When L12 YPt<sub>3</sub> (1 1 0) in Pm-3m, no. 221 (top layer a half layer of Pt, then YPt) is calculated with r2SCAN, the electron work function is 4.26 eV.